DFT results

Within HSE06-D3//r2SCAN+rVV10, GeCl4 adsorbed on OH-terminated amorphous HfO2 (6.7 OH nm⁻²) (coverage 0.84 per nm², reacted: split into GeCl3 (on O) and Cl (on Hf), 1 Ge-Cl bond opened) (remark: not checked against measurements; one small patch, and a learned potential made the glass; other products may be lower) is found to have a reactive adsorption energy from the gas (negative if exothermic) of -1.55 eV.
Within HSE06-D3//r2SCAN+rVV10, acetic acid adsorbed on amorphous SiO2 with 4.1 Si-CH3 per nm² (coverage 0.69 per nm², reacted: C3H7O2 (with CH3 from the surface, on Si)) (remark: not checked against measurements; one small patch, and a learned potential made the glass; other products may be lower) is found to have a reactive adsorption energy from the gas (negative if exothermic) of -1.07 eV.
MoOCl4 on mono-H-terminated Si(100)-(2×1), both dimer atoms carrying one H each (coverage 0.85 per nm², reacted: split into MoCl4 (on H) and O (on Si), 1 Mo-O bond opened) was studied in RPBE-D3//r2SCAN+rVV10 (remark: not checked against measurements; other products may be lower), where its reactive adsorption energy from the gas (negative if exothermic) equals -1.68 eV.
SiMe2Cl2 adsorbed on amorphous Al2O3 with 7.2 OH per nm² (coverage 0.90 per nm², reacted: split into SiC2H6Cl (on O) and Cl (unbound), 1 Si-Cl bond opened) was studied in HSE06-D3//r2SCAN+rVV10 (remark: not checked against measurements; one small patch, and a learned potential made the glass; the surface is metastable, as it has a lower form; other products may be lower), where its reactive adsorption energy from the gas (negative if exothermic) equals -1.52 eV.